Calculations on atomic Si adsorbed on Si-terminated TaSi2(10-12) precovered with 7.9 Si per nm² (1.53 nm² cell) with rev-vdW-DF2 yield a q_Bader(ads) of 0.19 e, a Δφ on adsorption of -0.01 eV and a maximum harmonic vibrational wavenumber of the adsorbate of 301 1/cm.
With r2SCAN+rVV10, we obtain for MeOH adsorbed on hydroxylated monoclinic ZrO2(-111), with 2.3 terminal OH, 2.3 bridging OH and 2.3 H2O per nm² (coverage 0.75 per nm², intact) a total Bader charge summed over the adsorbate atoms, net of nuclear charge of 0.03 e and a ΔE_vac on adsorption of -0.42 eV.
Calculations on EtSH adsorbed on Ge(100)-(2×1), with one SH and one H on each dimer, and every SH on the same side of the row (coverage 0.78 per nm², intact) with r2SCAN+rVV10 yield a total Bader charge summed over the adsorbate atoms, net of nuclear charge of 0.00 e and a ΔE_vac on adsorption of -0.05 eV.
With rev-vdW-DF2, we obtain for AlH(Me-amd) adsorbed on Al/Cu-terminated η2-CuAl(001) (axes b < c < a) (Me-amd: N,N'-dimethylacetamidinate) a q_Bader(ads) of -1.01 e, a work-function difference between the surface with and without the adsorbate, one adsorbate per 1.23 nm² of -0.29 eV and a maximum harmonic vibrational wavenumber of the adsorbate of 3008 1/cm.
Calculations on atomic N adsorbed on graphite(0001) (coverage 0.77 per nm²) with r2SCAN+rVV10 yield a total Bader charge summed over the adsorbate atoms, net of nuclear charge of -0.56 e, a ΔΦ of 0.35 eV and a modulus of the adsorbate's Hirshfeld-projected spin magnetic moment of 0.75 μB.
Calculations on Zr(NMe2)4 adsorbed on 4H-SiC(0001), with one H on each top Si atom (coverage 1.02 per nm², intact) with r2SCAN+rVV10 yield a total Bader charge summed over the adsorbate atoms, net of nuclear charge of 0.00 e and a ΔE_vac on adsorption of -0.05 eV.
With rev-vdW-DF2, we obtain for O(ads) on Mo(321) with an existing CH2CHCH2 coverage of 2.7 nm⁻² (1.11 nm² cell) a q_Bader(ads) of -1.07 e, a Δφ on adsorption of 0.05 eV and a maximum harmonic vibrational wavenumber of the adsorbate of 490 1/cm.
Calculations on atomic Ni adsorbed on Ni-terminated δ-Ni2Si(100) (axes b < a < c) precovered with 8.6 SiCl per nm² (1.05 nm² cell) with rev-vdW-DF2 (remark: the layer rearranges into a lower form than its reference) yield a q_Bader(ads) of -0.22 e, a Δφ on adsorption of -0.02 eV and a maximum harmonic vibrational wavenumber of the adsorbate of 221 1/cm.
Calculations on Ru(chd)(CO)3 adsorbed on Al-terminated RuAl(100) precovered with 6.2 CH3 per nm² (1.61 nm² cell, chd: 1,3-cyclohexadiene) with rev-vdW-DF2 yield a q_Bader(ads) of -0.08 e, a Δφ on adsorption of -0.91 eV and a maximum harmonic vibrational wavenumber of the adsorbate of 3096 1/cm.
Calculations on atomic F adsorbed on Ru(0001) precovered with 11.8 F per nm² (1.02 nm² cell) with rev-vdW-DF2 yield a q_Bader(ads) of -0.57 e, a Δφ on adsorption of 0.47 eV and a maximum harmonic vibrational wavenumber of the adsorbate of 405 1/cm.
Calculations on SiI2N(C(CH3)(NCH(CH3)2))(CH(CH3)2) on the Co/Si-terminated CoSi2(110) surface with rev-vdW-DF2 yield a q_Bader(ads) of -0.28 e, a work-function difference between the surface with and without the adsorbate, one adsorbate per 1.62 nm² of -0.92 eV and a maximum harmonic vibrational wavenumber of the adsorbate of 3123 1/cm.
Calculations on NiCl* on Ni/Si-terminated NiSi(111) with Si* preadsorbed at 2.6 nm⁻² (1.16 nm² cell) with rev-vdW-DF2 yield a q_Bader(ads) of -0.97 e, a Δφ on adsorption of 0.09 eV and a maximum harmonic vibrational wavenumber of the adsorbate of 283 1/cm.
With r2SCAN+rVV10, we obtain for O2 adsorbed on the hydroxylated (0001) surface of α-Al2O3 carrying 5.1 terminal and 5.1 bridging OH per nm² (coverage 0.73 per nm², intact) a total Bader charge summed over the adsorbate atoms, net of nuclear charge of -0.01 e, a ΔE_vac on adsorption of -0.03 eV and a modulus of the adsorbate's Hirshfeld-projected spin magnetic moment of 1.97 μB.
Calculations on AlI2(ads) on (Al,Co)-terminated CoAl(110) with Cl preadsorbed at 6.6 nm⁻² (0.91 nm² cell) with rev-vdW-DF2 (remark: an adsorbed state may be short-lived) yield a q_Bader(ads) of 0.84 e, a Δφ on adsorption of 0.28 eV and a maximum harmonic vibrational wavenumber of the adsorbate of 372 1/cm.
Calculations on IrCl3 on O-precovered Ir(111) (9.7 O/nm²) (1.03 nm² cell) with rev-vdW-DF2 (remark: the layer rearranges into a higher form than its reference, and a lower one may exist; the search may have missed a lower arrangement of the layer) yield a q_Bader(ads) of -0.24 e, a Δφ on adsorption of 0.20 eV and a maximum harmonic vibrational wavenumber of the adsorbate of 362 1/cm.
Calculations on additional Br atom adsorbed on the Si-terminated (110) surface of Mo3Si carrying 7.4 preadsorbed Br per nm² (1.35 nm² cell) with rev-vdW-DF2 yield a q_Bader(ads) of -0.58 e, a Δφ on adsorption of 0.01 eV and a maximum harmonic vibrational wavenumber of the adsorbate of 163 1/cm.
Calculations on atomic H adsorbed on Co/Si-terminated CoSi(100) precovered with 6.0 I per nm² (1.17 nm² cell) with rev-vdW-DF2 yield a q_Bader(ads) of -0.20 e, a Δφ on adsorption of -0.03 eV and a maximum harmonic vibrational wavenumber of the adsorbate of 1305 1/cm.
With rev-vdW-DF2, we obtain for H2/Al3Ta(110) (Al-terminated, Al precoverage 17.2 nm⁻²) (1.4 nm² cell) (remark: a stray imaginary mode, so a lower structure may lie near) a q_Bader(ads) of -0.02 e, a Δφ on adsorption of -0.02 eV and a maximum harmonic vibrational wavenumber of the adsorbate of 4271 1/cm.
Calculations on BCl3 on GaN(0001) with F:top-Ga = 3:4 (coverage 0.95 per nm², intact) with r2SCAN+rVV10 (remark: the slab has an unscreened polarization field; a bond of the surface opens) yield a total Bader charge summed over the adsorbate atoms, net of nuclear charge of 0.29 e and a ΔE_vac on adsorption of -0.47 eV.
With r2SCAN+rVV10, we obtain for acetylacetone (enol) adsorbed on β-Si3N4(0001) with 6.0 Cl and 6.0 NH per nm² (coverage 0.67 per nm², intact) a total Bader charge summed over the adsorbate atoms, net of nuclear charge of 0.00 e and a ΔE_vac on adsorption of -0.35 eV.
Calculations on Hf(HN(CH3)2)CpN adsorbed on Hf/N-terminated HfN(100) with rev-vdW-DF2 yield a q_Bader(ads) of -0.38 e, a work-function difference between the surface with and without the adsorbate, one adsorbate per 1.54 nm² of -0.27 eV and a maximum harmonic vibrational wavenumber of the adsorbate of 3155 1/cm.
With r2SCAN+rVV10, we obtain for SiH3(NMe2) adsorbed on zinc-blende ZnS(110), with one H2S for each top Zn, a third of them split into SH and H (coverage 0.82 per nm², intact) (remark: the surface is metastable, as it has a lower form; at best metastable, as a reacted form is lower in r2SCAN+rVV10) a total Bader charge summed over the adsorbate atoms, net of nuclear charge of 0.12 e and a ΔE_vac on adsorption of -0.68 eV.
With rev-vdW-DF2, we obtain for SiH3CH3* on Si-terminated C54-TiSi2(111) with 1.7 preadsorbed C6H6* per nm² (1.82 nm² cell) (remark: an adsorbed state may be short-lived) a q_Bader(ads) of -0.50 e, a Δφ on adsorption of 0.04 eV and a maximum harmonic vibrational wavenumber of the adsorbate of 3013 1/cm.
With rev-vdW-DF2, we obtain for atomic I adsorbed on Al-terminated θ-CuAl2(001) precovered with 3.4 CH3CH(CH2)CH3 per nm² (1.46 nm² cell) (remark: the surface itself rearranges) a q_Bader(ads) of -0.66 e, a Δφ on adsorption of 0.22 eV and a maximum harmonic vibrational wavenumber of the adsorbate of 105 1/cm.